Simulation summary

Formula; Space group; Case; Functional; Result
GaCoMnNb; F-43m; -; PBEsol+SOC; near-Fermi-level density of states (DOS, window half-width ≈ 0.2 eV) 0.277 states/eV per atom
In2Te3; R-3c; (10-11) slab, 9.2 Å film; DFT (r2SCAN); surface energy per unit area 0.00 J/m²
In8Ag4Sr; C2/m; neutral vacancy on the indium sublattice (VIn) (14-fold site), 26-atom cell; r2SCAN+SOC; near-Fermi-level density of states (DOS, window half-width ≈ 0.4 eV) 0.330 states/eV per atom
8H-ZnS; -; iodine atom occupying a sulfur lattice site (IS) (site 1 of 4), 1 in 32; DFT (r2SCAN); "lattice constant a 3.826 angstrom; cell length c 25.11 angstrom; mean dopant–neighbour distance over the 4 closest atoms 2.864 angstrom; volume change per atom 1.625 %"
NiRu6Ta5; Immm; (001) slab, 19.1 Å film; DFT (PBEsol); electron work function 4.78 eV
Cd2MgS3; Cm; neutral vacancy on the sulfur sublattice (VS) (site 3 of 6), 36-atom cell, from the pure elements; PET-OMat-S (machine-learned potential); energy of formation 2.80 eV
Ga3Cd2ZnV; C2/m; -; r2SCAN+SOC; theoretical bandgap energy 0.00 eV
Ga2Al2PAs3; Pmm2; neutral As vacancy (site 2 of 2), 32-atom cell, from the pure elements; SevenNet-0 (machine-learned potential); energy of formation 2.98 eV